[DD-r2SCANH with spin-orbit coupling] Cs2CaCl4 [#139]: theoretical bandgap = 8.61 eV